Computed values

With r2SCAN meta-GGA, we obtain for a (101)-oriented surface of tetragonal La2Ni2Ag (space group P4/mbm, no. 127) (film 10.1 angstroms in thickness) a workfunction of 2.70 eV. Calculations on the (001) surface of SrNi2In2 (space group C2/m) (9.6 Å film) with GGA-PBEsol yield a workfunction of 4.03 eV. With HISS, we obtain for a (10-10) surface slab of La3Pt2NiSn3 (slab thickness of about 13 Å, indexed in the ordered cell, La atoms nearest the surface replaced with Lu) a workfunction of 3.71 eV. With TM, we obtain for a (10-10) film of TiPdIn (about 8 Å thick) a workfunction of 4.80 eV. Calculations on a (110)-oriented surface of tetragonal Zr5Fe4Co (space group P4/mmm, no. 123) (film 6.6 angstroms in thickness) with r²SCAN+rVV10 yield a workfunction of 4.22 eV. Calculations on a (100)-oriented surface of tetragonal Ti2Pt (space group I4/mmm, no. 139) (film 7.8 angstroms in thickness) with HSE06 hybrid DFT yield a workfunction of 3.67 eV. Calculations on the (010) surface of Ba2SrPd (space group Immm) (9.1 Å film) with rev-vdW-DF2 yield a workfunction of 2.32 eV. With r2SCAN meta-GGA, we obtain for a (110)-oriented surface of tetragonal MnNi2Ga3 (space group P4/mmm, no. 123) (film 7.7 angstroms in thickness) a workfunction of 4.65 eV. Calculations on a (110)-oriented surface of monoclinic Mg2IrZn2 (space group C2/c, no. 15) (film 8.5 angstroms in thickness) with HSE06 hybrid DFT yield a workfunction of 3.65 eV. Calculations on a (100) surface slab of Rh3Sn4 (~12 Å thick, outermost Rh replaced by Cu) with GGA-PBEsol yield a workfunction of 4.36 eV. With HSE06 hybrid DFT, we obtain for a (101)-oriented surface of tetragonal TaMoN (space group P4/nmm, no. 129) (film 8.6 angstroms in thickness) a workfunction of 4.64 eV. Calculations on a (110)-oriented surface of tetragonal Hf3Zr2C5 (space group I4/mmm, no. 139) (film 4.6 angstroms in thickness) with r²SCAN+SOC yield a workfunction of 3.00 eV. With MS0, we obtain for the (100) surface of Ni2AgSn (space group Ama2) (8.8 Å film) a workfunction of 4.64 eV. With HISS, we obtain for a (11-20)-oriented surface of trigonal Mn2Fe5Co (space group P3m1, no. 156) (film 4.9 angstroms in thickness) (remark: doubtful: the cells may differ in a second way, such as a distortion that only some of them made, so their differences needn't come from the stated change) a workfunction of 3.87 eV. Calculations on a (10-10)-oriented surface of hexagonal Sr2Ag3In6 (space group P-62m, no. 189) (film 14.6 angstroms in thickness) with AM05 yield a workfunction of 2.90 eV. Calculations on a (100)-oriented surface of orthorhombic PtAl3 (space group Pnma, no. 62) (film 13.7 angstroms in thickness) with r2SCAN meta-GGA yield a workfunction of 4.29 eV.